At the r²SCAN+rVV10 level, ScAl₃(111) (Pm3̄m) with a Ca(111) (Fm3̄m) overlayer shows a separation work of 1.77 J m⁻², a shortest nearest-neighbor distance across the interface of 2.98 angstrom and a contact potential difference Φ(Ca) − Φ(ScAl₃) of -1.17 eV.